DFT (r2SCAN) run on triclinic Pb2Cu2OF6 [P1] finished: calculated density = 6.93 g cm⁻³, energy of cohesion = 3.84 eV per atom
DFT (r2SCAN) run on monoclinic CaPu2O6 [C2/c] finished: total magnetic moment per atom = 0.67 μB per atom